According to DFT-PBE, rhombohedral TlVC₂ (space group R3m) has a calculated smallest valence-to-conduction band gap at the same k-point of 0.752 eV.